Computed values

gaseous Ti(OEt), name: ethoxotitanium by B2GP-PLYP-D3(BJ)//ωB97X-D3(BJ) (remark: the doublet is spin-contaminated, so the true gap may differ much; a ground state's spin is unsure) → electronic energy of the doublet relative to the quartet 0.01 eV
clean surface of amorphous Al2O3, ligand transfer O* + CCl4 → O-CCl3* + Cl*, which hands Cl to a top Al atom (originally bonded to 3 O), 1.11 nm² surface cell by transition-state theory on r2SCAN+rVV10 (remark: not checked against measurements; one patch of a glass that a learned potential made) → log10 of the rate of crossing the barrier in s⁻¹ (from the gas at 1 Torr, per free site, 150 °C) 2.9, log10 of the rate of crossing the barrier in s⁻¹ (from the gas at 1 Torr, per free site, 250 °C) 2.7, log10 of the rate of crossing the barrier in s⁻¹ (from the gas at 1 Torr, per free site, 350 °C) 2.6, log10 of the rate constant of crossing the barrier in s⁻¹ (from the adsorbed state, 150 °C) 6.8, log10 of the rate constant of crossing the barrier in s⁻¹ (from the adsorbed state, 250 °C) 7.9, log10 of the rate constant of crossing the barrier in s⁻¹ (from the adsorbed state, 350 °C) 8.7
amorphous gallium zinc oxide with an atomic Ga:Zn ratio of 1:5, Zn atom (bonded to 4 O at 1.89 to 2.10 Å) (the lower in coupling of 2 such), quenched sample no. 2, free of defects by r2SCAN (remark: such values missed their lab check; a learned potential made the glass) → quadrupole coupling C_Q of ⁶⁷Zn -20.1 MHz, field-gradient asymmetry η 0.58
Al(111) with 5.4 Cl/nm² on the terrace, etch step *AlCl2 + *Cl → AlCl3(g) (the Al is an adatom, and takes Cl from the terrace), 1.10 nm² surface cell by transition-state theory on RPBE//r2SCAN+rVV10 (remark: not checked against measurements; the products lie above the transition state) → log10 of the rate constant of crossing the barrier in s⁻¹ (25 °C) 10.2, log10 of the rate constant of crossing the barrier in s⁻¹ (250 °C) 11.1, log10 of the rate constant of crossing the barrier in s⁻¹ (600 °C) 11.6
clean Cu(111) surface, reaction [C2H5O]* + Ru(EtCp)2 → EtCp* + [C2H5O]Ru(EtCp) (Ru(EtCp)2 = bis(ethylcyclopentadienyl)ruthenium) at a full inhibitor layer of ethanol (bound by EtOH → C2H5O* + ½ H2; 4.7 per nm²), less one molecule per cell,, 1.48 nm² supercell, gas pressure 10 Pa by transition-state theory on r2SCAN+rVV10 (remark: not checked against measurements; a lower path may exist; an inhibitor lifts off the surface, over an unknown barrier; from a constrained structure, not a true saddle; with estimated vibrations) → log10 of the prefactor of the reaction from the adsorbed state in s⁻¹ (250 °C) 13.9, log10 of the rate constant of the reaction from the adsorbed state in s⁻¹ (250 °C) -9.9
gaseous V(NH2)⁺, cation of: amidovanadium by ωB97M-V//ωB97X-D3(BJ) → ground-state spin multiplicity 4
non-crystalline In–Ga–Zn oxide with [In]:[Ga]:[Zn] = 3:2:1, O atom (bonded to 1 In and 2 Ga; 3.94 Å from the defect) at an O vacancy (charge 0; the missing O was bonded to 2 In and 2 Ga; nearest metals In at 2.1 Å, In at 2.1 Å, Ga at 2.1 Å, Ga at 2.4 Å and In at 3.5 Å) by r2SCAN (remark: such values missed their lab check; a learned potential made the glass) → quadrupole coupling C_Q of ¹⁷O 2.92 MHz, field-gradient asymmetry η 0.43
elementary step CH3N(CH3)CHCN(CH3)CH3* + * → CH3N(CH2)CHCN(CH3)CH3* + H* on Co(0001) by RPBE//rev-vdW-DF2 → activation barrier from the adsorbed reactant 1.08 eV
β-silicon nitride (P6_3/m), N-on-Si antisite (NSi), charge state 0, total spin 1/2, approximate point group C1 by HSE06 → net spin on all the N atoms 0.92 electrons, net spin on all the Si atoms 0.08 electrons
Al(C2H5)3Cl* + Ti(CH3)Cl2* → Al(C2H5)2Cl* + Ti(C2H5)(CH3)Cl2* on Al3Ti(110) (Al termination) by optB88-vdW//rev-vdW-DF2 (remark: this method puts whole depositions too far uphill) → reaction energy (each species adsorbed separately) -0.47 eV
a single Rh adatom on bare NiSi(010), in the setting Pnma, whose b is the shortest axis by RPBE (remark: the same calculation in r2SCAN+rVV10 missed its lab check on metal adatoms; the thin slab distorts; the surface is metastable, as it has a lower form) → adsorption energy from the free atom (negative if bound) -6.025 eV
Si(100) (2×1) reconstructed surface with every dimer atom capped by one Cl, butanethiol adsorbed, 1.18 nm² supercell by optB88-vdW//r2SCAN+rVV10 (remark: not checked against measurements) → molecular adsorption energy (negative if bound) -0.47 eV